First-principles data

SiO2 (amorphous, dried, strained and exposed Si, free OH: 1.4/nm²), C atom (in C6H18MoN3; bonded to 3 H and N; one of 6 alike) of reacted Mo(NMe2)4 (split into C6H18MoN3 (on O) and C2H6N (on Si)), at a coverage of 0.69/nm² / r2SCAN+rVV10 (remark: one small patch, and a learned potential made the glass; the surface is metastable, as it has a lower form; other products may be lower) / minimum C–H bond length 1.09 Å / largest bond length d(C–H) 1.10 Å / C-N bond distance 1.45 Å / height h above the top non-H atom of the adsorbate-free slab 2.5 Å